Calculated properties

According to HSE, the (100) surface of Mg3MoN4 (C2/m) (9.0 Å film) has an electron affinity of 2.0 eV. At the r²SCAN+rVV10 level, the ScCuOS (11-20) surface (R-3m) (3.6 Å thin film) shows an electron affinity of 3.5 eV.